Simulation summary

The band of the umbrella of CH3 bonded to Si (6 modes per cell) on amorphous SiO2 with 4.1 Si-CH3 per nm² (simulation cell of 1.5 nm²) was studied in rev-vdW-DF2 (remark: such values missed their lab check in r2SCAN+rVV10; one small patch, and a learned potential made the glass), where its intensity-weighted mean harmonic frequency equals 1246 cm⁻¹.
Within PBEsol at r²SCAN's lattice, the (V_Si + N_Si) complex in diamond cubic Si in No. 227 (charge +1, C3v symmetry, local vibrational mode: the only one, 2-fold degenerate) is found to have a vibrational wavenumber in the harmonic approximation using a cell with 64 sites and a single k point of 668 cm⁻¹.